Simulation summary

| compound | case | functional | remark | result |
|---|---|---|---|---|
| reaction SF3(g) → SF2(g) + F(g) | - | CCSD(T)//ωB97X-D3(BJ) | not checked against measurements | dissociation energy at 0 K 2.34 eV |
| reaction TiBr* → Ti* + Br* on Si-terminated C54-TiSi2(111) precovered with 8.8 Si per nm² | 1.36 nm² surface supercell | r²SCAN+rVV10//rev-vdW-DF2 | the same calculation in rev-vdW-DF2 missed its lab check on clean surfaces' barriers | activation energy from the adsorbed reactant 1.03 eV; activation energy of the reverse reaction from the separately adsorbed products 0.23 eV; transition-state energy relative to that on the clean surface, both referenced to the gas phase -0.09 eV |